We ran r²SCAN+rVV10 on the reaction Ge2H6(g) → GeH3* + GeH3* (dissociative adsorption) at neighbouring atoms of two dimers in one row (bare Si and bare Si) on otherwise H-covered Si(001)-2×1 (2.36 nm² cell) and found that its Ge-Si distance at the transition state (a bond that the reaction forms, shorter of two) is 2.83 Å, its Ge-Si distance at the transition state (a bond that the reaction forms, longer of two) is 3.05 Å, its Ge-Ge distance at the transition state (a bond that the reaction breaks) is 2.52 Å and its lower bound on the transition state's imaginary frequency is 104 cm-1.
We ran r²SCAN+rVV10 on the reaction GeH4(g) + H* → GeH3* + H2(g) (exchange with a surface group; the molecule's Ge atom gives one of its own H atoms to the leaving group, and takes the surface's) at a surface Si atom on H-covered Si(001)-2×1, with one P atom just under the site (2.36 nm² cell) (remark: the saddle covers only part of the step) and found that its Ge-Si distance at the transition state (a bond that the reaction forms) is 4.13 Å, its Ge-H distance at the transition state (a bond that the reaction forms) is 3.01 Å, its H-H distance at the transition state (a bond that the reaction forms) is 1.27 Å, its Ge-H distance at the transition state (a bond that the reaction breaks, shorter of two) is 1.56 Å, its Ge-H distance at the transition state (a bond that the reaction breaks, longer of two) is 1.70 Å and its Si-H distance at the transition state (a bond that the reaction breaks) is 1.49 Å.